(10-13) BLuO3 surface in #190 by DFT (r2SCAN) => surface energy 1.35 J/m2
(111) As2Zn surface in #92 by r2SCAN+rVV10 => surface energy 0.72 J/m2
(101) B2Se4Zn surface in #82 by DFT (r2SCAN) (remark: may be polar) => surface energy 0.48 J/m2
NiZnAl4 in P4/mcc, (101) surface, no spin by DFT (r2SCAN) => surface energy 1.24 J/m2
(20-1) Gd2O7Si2 surface in #12 by DFT (r2SCAN) => surface energy 1.19 J/m2
(0001) AuCu2Se4V surface in #144 by DFT (r2SCAN) (remark: may be polar) => surface energy 0.50 J/m2
Tb4Mn3GeO14 in R-3m, (10-11) surface by r2SCAN+rVV10 (remark: may be polar) => surface energy 1.61 J/m2
(0001) AsPt6SbTe2 surface in #187 by r2SCAN+D4 => surface energy 0.72 J/m2
(101) Nb3O8V surface in #115 by DFT (r2SCAN) => surface energy 0.95 J/m2
(01-12) Cu6LuO22Ta7 surface in #148 by DFT (r2SCAN) => surface energy 1.17 J/m2
(112) Ga4Mg2Sn surface in #139 by DFT (r2SCAN) => surface energy 0.75 J/m2
(101) CoFe2 surface in #139 by DFT (r2SCAN) => surface energy 2.87 J/m2